Simulation summary

r2SCAN+rVV10 run on Ru(0001), with a quarter layer of O in hcp hollows (2×2), surface Ru atom (bonded to H, O and 9 Ru; 1.2 Å below the adsorbate-free surface's top heavy atom; one of 2 alike) beside reacted SiH2(NEt2)2 (split into C8H20N2Si (on O and Ru) and 2 × H (on Ru)), coverage 0.57 per nm² (remark: other products may be lower) finished: d_Ru-H = 1.90 Å, d_Ru-O = 2.10 Å, shortest Ru-Ru bond distance = 2.57 Å, d_max(Ru–Ru) = 2.90 Å